Ga1 Se1 Zr1 (P4/nmm), neutral Ga(Zr) defect, 24-atom cell / DFT (LDA) / electronic density of states near the Fermi level (within about 0.4 eV) 0.492 states/eV per atom
Cu2 P1 Se4 (I-42m), I(Se) defect, 1 in 20 / BEEF-vdW / electronic density of states near the Fermi level (within about 0.4 eV) 0.636 states/eV per atom
Co2AlSi2 (P-3m1), As substituting for Co, 5.56% As / MS-PBEl / electronic density of states near the Fermi level (within about 0.4 eV) 0.244 states/eV per atom
SrCu (Pnma), neutral Sr vacancy (site 2 of 2), 32-atom cell / DFT-PBEsol / electronic density of states near the Fermi level (within about 0.4 eV) 0.553 states/eV per atom
Ga3 La1 Ru2 (P6/mmm), Ge(Ga) defect, 1 in 18 / r2SCAN+SOC / electronic density of states near the Fermi level (within about 0.4 eV) 0.750 states/eV per atom
D019 Fe3Ge, Pb(Ge) defect, 25% Pb / optB86b-vdW / electronic density of states near the Fermi level (within about 0.4 eV) 0.827 states/eV per atom / spin polarization ratio near the Fermi energy -27.32 % / net magnetic moment of the simulation cell (spin only) 25.17 μ_B / largest on-site spin moment 2.128 μ_B
β-Ti3Au, Ir(Au) defect, 1 in 8 / DFT (r2SCAN) / electronic density of states near the Fermi level (within about 0.4 eV) 1.047 states/eV per atom
Ge4 Ir1 La2 Ni3 (P4mm), neutral Ir(Ni) defect (5-fold site), 30-atom cell / r2SCAN+rVV10 / electronic density of states near the Fermi level (within about 0.4 eV) 0.629 states/eV per atom
Y8SiSe3S4 (R-3m), I substituting for Se, 1 in 6 / DFT-PBEsol / electronic density of states near the Fermi level (within about 0.4 eV) 0.373 states/eV per atom
Gd1 Mn1 Si1 (P4/nmm), Sb(Si) defect, 1 in 8 / DFT (r2SCAN) / electronic density of states near the Fermi level (within about 0.4 eV) 0.693 states/eV per atom / spin polarization ratio near the Fermi energy -34.18 % / net magnetic moment of the simulation cell (spin only) 91.49 μ_B / largest on-site spin moment 7.419 μ_B
Co1 Ni3 Pt4 (P1) / DFT-PBEsol / electronic density of states near the Fermi level (within about 0.4 eV) 1.353 states/eV per atom / spin polarization ratio near the Fermi energy -44.66 % / largest on-site spin moment 1.935 μ_B / mixing enthalpy with respect to C2/m NiPt and C2/m CoPt -0.047 meV per atom
Al2 Co2 Ta1 Ti1 (Pm) / AM05 / electronic density of states near the Fermi level (within about 0.4 eV) 0.685 states/eV per atom
Ga1 In1 S2 (I4/mcm) / DFT (r2SCAN) / electronic density of states near the Fermi level (within about 0.4 eV) 0.093 states/eV per atom
P3 Rh4 Sr1 (P4/mmm), neutral v(Sr) defect, 32-atom cell / DFT (r2SCAN) / electronic density of states near the Fermi level (within about 0.4 eV) 0.359 states/eV per atom
Al (I4/mmm) / WC / electronic density of states near the Fermi level (within about 0.4 eV) 0.388 states/eV per atom
Ni1 Si2 Zr1 (Cmcm), Cu(Ni) defect, 1 in 8 / DFT (r2SCAN) / electronic density of states near the Fermi level (within about 0.4 eV) 0.251 states/eV per atom
CrFe4Rh (F-43m), Au substituting for Rh, 1 in 4 / DFT-PBEsol (remark: doubtful) / electronic density of states near the Fermi level (within about 0.4 eV) 0.910 states/eV per atom / spin polarization ratio near the Fermi energy -1.70 % / net magnetic moment of the simulation cell (spin only) 22.28 μ_B / largest on-site spin moment 2.242 μ_B
C7 Ta5 Ti2 (R-3m) / hybrid DFT (HSE06) / electronic density of states near the Fermi level (within about 0.4 eV) 0.234 states/eV per atom
Cu7 Ni2 (P-62m), Pd(Cu) defect (13-fold site), 14.3% Pd / hybrid DFT (HSE06) / electronic density of states near the Fermi level (within about 0.4 eV) 0.371 states/eV per atom
La2 Pd1 Pt3 Sn2 (P3m1) / rSCAN / electronic density of states near the Fermi level (within about 0.4 eV) 0.566 states/eV per atom
Al5 In1 (P4/mmm), neutral In(Al) defect (site 3 of 3), 54-atom cell / mTASK (remark: doubtful) / electronic density of states near the Fermi level (within about 0.4 eV) 0.329 states/eV per atom
ScNi8Au3 (R3m) / HISS / electronic density of states near the Fermi level (within about 0.4 eV) 0.463 states/eV per atom
WC-type MoN (P-6m2), Sb(Mo) defect, 12.5% Sb / r2SCAN+SOC / electronic density of states near the Fermi level (within about 0.4 eV) 0.469 states/eV per atom
Ag2 Co1 Sc6 (Amm2) / DFT-PBEsol / electronic density of states near the Fermi level (within about 0.4 eV) 1.390 states/eV per atom